Task: estimate the r2SCAN+rVV10 with HSE06 band edges result for the La2Zr2O7(110)/Ca2Nb2O7(110) interface.
Answer: valence band step from Ca2Nb2O7 to La2Zr2O7 -1.51 eV and conduction band step from Ca2Nb2O7 to La2Zr2O7 1.11 eV

Task: estimate the r2SCAN+rVV10 with HSE06 band edges result for the rhombohedral BaTiO3(11-20)/Zn3P2(100) interface.
Answer: valence band step from Zn3P2 to BaTiO3 -3.35 eV and conduction band step from Zn3P2 to BaTiO3 -0.854 eV

Task: estimate the r2SCAN+rVV10 result for BiTeBr/Sb2Te3 bilayer (remark: unreliable, as it has next to no gap).
Answer: binding energy Eb 11.4 meV/Å², separation between the two sheets 3.53 Å and interface dipole energy 0.0841 eV

Q: What does r2SCAN give for the (100) facet of W9Nb (space group Cmmm)?
A: The E_surf is 3.32 J/m².